{"compound": "reaction Ru(CH2CHCHCH2)(PhEt)* → Ru(CH2CHCHCH2)* + PhEt* on Ru(0001) precovered with 7.5 O per nm²", "system": "1.59 nm² cell, PhEt: ethylbenzene", "method": "harmonic transition-state theory on optB88-vdW//rev-vdW-DF2", "remark": "the same calculation in rev-vdW-DF2 missed its lab check on clean surfaces' barriers; an adsorbate's ring lies on the surface, and has nearly left its metal; an adsorbed state may be short-lived; the saddle is mainly another motion than the bond's breaking; may be too fast, as any rise to the separated fragments isn't counted", "200 °C forward rate constant, log10(k/s⁻¹)": 12.5, "300 °C forward rate constant, log10(k/s⁻¹)": 12.6, "400 °C forward rate constant, log10(k/s⁻¹)": 12.7}
{"compound": "the reaction Ir(CH2CHCH2)3* → Ir(CH2CHCH2)2* + CH2CHCH2* on Ir(100)", "method": "harmonic transition-state theory on rev-vdW-DF2", "remark": "this method missed its lab check on barriers", "200 °C forward rate constant, log10(k/s⁻¹)": 6.7, "300 °C forward rate constant, log10(k/s⁻¹)": 7.8, "400 °C forward rate constant, log10(k/s⁻¹)": 8.6, "log10(k_rev/s⁻¹) at 300 °C, per site at unit coverages": -28.7, "common logarithm of the reaction probability per molecule striking the surface from the gas at 300 °C": 0.0}
{"compound": "reaction AlH3(N(CH3)3)* → AlH3* + N(CH3)3* on Al-terminated RuAl(100) precovered with 7.4 CO per nm²", "system": "simulation cell of 1.07 nm² in the surface plane", "method": "harmonic transition-state theory on r2SCAN+rVV10//rev-vdW-DF2", "remark": "the same calculation in rev-vdW-DF2 missed its lab check on clean surfaces' barriers; only an estimate, as no saddle converged; may be too fast, as any rise to the separated fragments isn't counted", "200 °C forward rate constant, log10(k/s⁻¹)": -0.3, "300 °C forward rate constant, log10(k/s⁻¹)": 2.2, "400 °C forward rate constant, log10(k/s⁻¹)": 4.0, "log10 of the reactive sticking probability at 300 °C, assuming no blocking by the layer": 0.0}
{"compound": "surface reaction TiCl4* → TiCl3* + Cl* on the silicon-terminated (111) face of C54-phase TiSi2 at an initial CH3 coverage of 8.8 per nm²", "system": "simulation cell of 1.36 nm² in the surface plane", "method": "harmonic transition-state theory on rev-vdW-DF2", "remark": "this method missed its lab check on clean surfaces' barriers; the surface itself rearranges; an adsorbed state may be short-lived; may include a further rebuilding of the surface; may be too fast, as any rise to the separated fragments isn't counted", "200 °C forward rate constant, log10(k/s⁻¹)": -5.2, "300 °C forward rate constant, log10(k/s⁻¹)": -2.2, "400 °C forward rate constant, log10(k/s⁻¹)": 0.0}
{"compound": "*NH2 + *O → *NH + *OH on Rh(100)", "method": "harmonic transition-state theory on optB88-vdW//rev-vdW-DF2", "remark": "the same calculation in rev-vdW-DF2 missed its lab check on barriers; the barrier may be too low, as DFT didn't follow the whole path", "200 °C forward rate constant per site at unit coverages, log10(k/s⁻¹)": 7.5, "300 °C forward rate constant per site at unit coverages, log10(k/s⁻¹)": 8.3, "400 °C forward rate constant per site at unit coverages, log10(k/s⁻¹)": 8.9, "log10(k_rev/s⁻¹) at 300 °C, per site at unit coverages": 6.9}
{"compound": "H transfer to the surface (SiH3Cl* → SiH2Cl* + H*) on the Si-terminated (112) slab of tetragonal MoSi2 with a preadsorbed Cl layer of 8.1 atoms nm⁻²", "system": "simulation cell of 1.24 nm² in the surface plane", "method": "harmonic transition-state theory on rev-vdW-DF2", "remark": "this method missed its lab check on clean surfaces' barriers; the surface itself rearranges; the layer has a lower arrangement that the search missed; the layer rearranges into a higher form than its reference, and a lower one may exist; may include a further rebuilding of the surface", "200 °C forward rate constant, log10(k/s⁻¹)": -5.8, "300 °C forward rate constant, log10(k/s⁻¹)": -2.7, "400 °C forward rate constant, log10(k/s⁻¹)": -0.4}
{"compound": "N–O bond scission of NO* to N* + O* over the Si/Ti termination of Ti5Si3(0001)", "method": "harmonic transition-state theory on rev-vdW-DF2", "remark": "this method missed its lab check on barriers; the program warned about an electronic state", "200 °C forward rate constant, log10(k/s⁻¹)": 11.0, "300 °C forward rate constant, log10(k/s⁻¹)": 11.4, "400 °C forward rate constant, log10(k/s⁻¹)": 11.6}
{"compound": "reaction MoCp2Cl2* + Zn* → MoCp2Cl* + ZnCl* on Mo(110) precovered with 14.3 Zn per nm²", "system": "simulation cell of 1.75 nm² in the surface plane", "method": "harmonic transition-state theory on r2SCAN+rVV10//rev-vdW-DF2", "remark": "the same calculation in rev-vdW-DF2 missed its lab check on clean surfaces' barriers; the path may rise further; only an estimate, as no saddle converged; may be too fast, as any rise to the separated fragments isn't counted", "200 °C forward rate constant per site at unit coverages, log10(k/s⁻¹)": 9.4, "300 °C forward rate constant per site at unit coverages, log10(k/s⁻¹)": 9.9, "400 °C forward rate constant per site at unit coverages, log10(k/s⁻¹)": 10.3}